Simulation summary

| crystal | symmetry | method | heat of formation [eV per atom] |
|---|---|---|---|
| Al1 B1 P2 | P3m1, no. 156 | DFT (PBE) | -0.22 |
| Ca1 Ir1 Si3 | I4mm, no. 107 | DFT (PBE) | -0.62 |
| Se1 Sr4 Te3 | Pm3̄m, no. 221 | DFT (PBEsol) | -1.79 |
| Al2 Ni1 Rh1 | P4/mmm, no. 123 | DFT (r2SCAN) | -0.90 |